Computed values

formation of trigonal bipyramidal [Zr(NH3)(OH)4] (singlet) from distorted octahedral [Zr(NH3)(OH)4(H2O)] (singlet) in water, water in the balanced reaction taken as liquid by LC-ωPBE-D3(BJ)/SMD//B3LYP-D4 with no outer waters (remark: not checked against measurements) => standard Gibbs energy change (ΔG°, 25 °C) 2.2 kJ/mol
gas-phase dissociative electron attachment e⁻ + CH2=CHCN → C2H3⁻ + CN, parent molecule: acrylonitrile by r2SCAN-D4//ωB97X-D3(BJ) (remark: not checked against measurements) => thermochemical threshold at 0 K 5.04 eV
(111)-oriented silicon in which every top surface atom carries one H atom, etch step (*Si)3Si(NH2) + HF(g) → (*Si)2SiF(NH2) + *SiH (HF breaking the Si-Si back bond), 1.15 nm² slab model by transition-state theory on HSE06-D3(BJ)//r2SCAN+rVV10 with a CCSD(T) cluster correction (remark: r2SCAN+rVV10 missed its lab check on barriers) => log10 of the rate of passage through the TS in s⁻¹ per free site from the gas-phase reactant at 1 Torr and 25 °C -27.5, log10 of the rate of passage through the TS in s⁻¹ per free site from the gas-phase reactant at 1 Torr and 250 °C -14.7, log10 of the rate of passage through the TS in s⁻¹ per free site from the gas-phase reactant at 1 Torr and 600 °C -7.7, log10 k (k in s⁻¹, reaction from the adsorbed state, 25 °C) -24.1, log10 k (k in s⁻¹, reaction from the adsorbed state, 250 °C) -8.5, log10 k (k in s⁻¹, reaction from the adsorbed state, 600 °C) -0.1
gas-phase EI fragmentation MoBr2(CO)2 + e⁻ → [MoBr(CO)2]⁺ + Br + 2e⁻ by r2SCAN-D4//ωB97X-D3(BJ) (remark: not checked against measurements; a ground state's spin is unsure) => thermochemical threshold at 0 K 11.48 eV
β-trisilicon tetranitride (P63/m), Si antisite on the N site (Si_N), N site surrounded by 3 Si atoms averaging 1.73 Å away, m_tot(q = 0) = 1 μB, m_tot(q = -1) = 0 μB, q = -1 not in its ground-state configuration by r2SCAN + one-dimensional multiphonon theory with HSE06 coupling (remark: one charge is never the lowest (negative U); depends on where the coupling is taken; such values missed their lab check badly, and real capture can be far faster) => direct non-radiative multiphonon capture cross-section for electrons at 300 K, defect initially in charge state 0 2.8e-18 cm²
abstraction reaction HfCl4 + SiCl3 → HfCl3 + SiCl4 in the gas phase by transition-state theory with Eckart tunneling on PW6B95-D3(BJ)//ωB97X-D3(BJ) (remark: not checked against measurements; strong spin-orbit coupling is left out) => log10 of the high-pressure-limit rate constant (cm³ molecule⁻¹ s⁻¹) at 100 °C -18.4, log10 of the high-pressure-limit rate constant (cm³ molecule⁻¹ s⁻¹) at 200 °C -17.6, log10 of the high-pressure-limit rate constant (cm³ molecule⁻¹ s⁻¹) at 300 °C -17.1, log10 of the high-pressure-limit rate constant (cm³ molecule⁻¹ s⁻¹) at 400 °C -16.8
substrate-free ZrO2 film 6 cation layers thick, cut parallel to the (100) plane of the antipolar Pbca crystal, reference cell for hkl: 10.1 × 5.3 × 5.1 Å, adsorbate loading per face: 1 NH3 per 27 Å² by r2SCAN+rVV10 (remark: not checked against measurements) => tensile (+) or compressive (−) surface stress along the cell's 5.08 Å axis -2.27 N/m, in-plane surface stress normal to the 5.08 Å lattice vector (positive = tensile) 0.32 N/m, magnitude of the surface stress fxy (x along the 5.08 Å cell edge) 0.52 N/m
gas-phase dissociation CuCp → Cu + Cp by B2GP-PLYP-D3(BJ)//ωB97X-D3(BJ) (remark: not checked against measurements) => dissociation energy at 0 K 2.36 eV
model native oxide of Cu: Cu2O(100), bridging OH coverage 5.6 per nm², H2O adsorbed on a full inhibitor layer of 3-hexyne (bound by hexyne + H* → C6H11*; 2.8 per nm²), slab cell with a surface area of 1.43 nm² by transition-state theory on optB88-vdW//r2SCAN+rVV10 (remark: r2SCAN+rVV10 missed its lab check on layers' densities and losses) => activation energy for molecular desorption from the Arrhenius equation at 250 °C 0.43 eV, log10 of the molecular desorption rate constant in s⁻¹ at 150 °C 10.9, log10 of the molecular desorption rate constant in s⁻¹ at 250 °C 11.8, log10 of the molecular desorption rate constant in s⁻¹ at 350 °C 12.5, log10 of the molecular desorption rate constant in s⁻¹ at 450 °C 12.9
gas-phase reaction BeBr2 → BeBr + Br by a collision-limit estimate on ωB97M(2)//PBE0-D3(BJ) (remark: not checked against measurements) => log10 of an upper bound on the high-pressure rate constant in s⁻¹ at 200 °C -34.6, log10 of an upper bound on the high-pressure rate constant in s⁻¹ at 300 °C -25.7, log10 of an upper bound on the high-pressure rate constant in s⁻¹ at 400 °C -19.5
Hf(OEt)4 adsorbed on TiN(111), with a full layer of O in the places of the next N, and H on one O in three, intact molecule, surface coverage 0.62 nm^-2 by r2SCAN+rVV10 (remark: an idealized termination; at best metastable, as a reacted form is lower in r2SCAN+rVV10) => surface distortion energy 0.90 eV, deformation energy of the adsorbate 1.08 eV, interaction energy of the strained adsorbate and surface in the distortion/interaction analysis -4.61 eV, nonlocal dispersion component of E_ads -0.87 eV
graphene-supported Sb_5 cluster, most stable configuration found, no reaction with the surface by rev-vdW-DF2 (remark: the same calculation in r2SCAN+rVV10 missed its lab check) => energy gain per atom on clustering of isolated adatoms (positive if clustering is favorable) 2.20 eV, detachment energy of one atom to an isolated adatom 1.56 eV, average binding energy per atom of the supported cluster, free-atom reference (positive = bound) 2.38 eV, energy to split into supported clusters of 3 and 2 atoms 2.10 eV
In-Ga-Zn oxide (amorphous, 2:1:3 metal atomic ratio), H atom (neighbours Zn at 1.61 Å (which has 3 O), In at 2.11 Å (5 O), In at 2.33 Å (4 O); nearest O at 2.73 and 2.84 Å) at an O vacancy holding one H (charge -1; as H on metal; the missing O was bonded to 2 In and 1 Zn; nearest metals Zn at 1.8 Å, In at 2.1 Å, In at 2.3 Å, In at 3.3 Å and In at 3.4 Å) by HSE06 on r2SCAN geometries (remark: such values missed their lab check, which had only other elements; a learned potential made the glass; metals trap two of the electrons, and in HSE06 such forms are almost never as stable as charge +1; includes a lasting rearrangement of the glass) => C_Q(²H) 0.054 MHz, EFG asymmetry parameter η 0.56
V_O with added N near the a-HfO2/a-In3GaZn2O8 interface, d_int = 0.5 Å (in a-In3GaZn2O8, from interface #1) by HSE06 (remark: one site in one model; a metastable level; the glass itself may hold the carrier; this method missed its lab check) => E(+1/0) − EV, with EV of amorphous In3GaZn2O8 1.28 eV
In-Ga-Zn oxide (amorphous, 4:2:3 metal atomic ratio), interstitial H (charge 0; with a neutral H atom or a hole on O) by r2SCAN (remark: not checked against measurements; a learned potential made the glass; such forms are almost never the stable ones; most sites ionize in HSE06) => σ of the entire EPR pattern (In, Ga and H hfs), avg. of 4 sites 20.7 mT, square root of the second central moment of the full In, Ga and H EPR hyperfine pattern, minimum over 4 sites 16.9 mT, square root of the second central moment of the full In, Ga and H EPR hyperfine pattern, maximum over 4 sites 25.8 mT, site-to-site scatter (1σ, 4 sites) in the standard deviation of the entire EPR pattern arising from In, Ga and H hyperfine interactions 3.7 mT
hydroxylated (101) face of α-cristobalite SiO2 with 4.9 OH nm⁻² present as single silanols, band of the wag of SiH2 bonded to I and O (mixed with the bend of OH bonded to Si; one mode per cell) at the reacting site before the step O-SiH2I* + H2O → O-SiH2(OH)* + HI (earlier: SiH2I2 binds at O-H and loses I as HI), A_cell = 1.6 nm² by r2SCAN+rVV10 => weight of the assigned motion in the band 64 %